First-principles data

| Formula | Symmetry | Functional | Remark | Result |
|---|---|---|---|---|
| Ga15OsSe40 | P1, No. 1 | r2SCAN+rVV10 | the magnetic order is undecided | largest atomic moment 0.46 μB; magnetisation 0.01 T; lead of parallel spins over the best other order 0.0 meV per magnetic atom |
| MgCd2S3 | Cmc21 | QSGW with the vertex | - | band gap by QSGW with the vertex 3.73 eV; least direct gap by QSGW with the vertex 3.73 eV |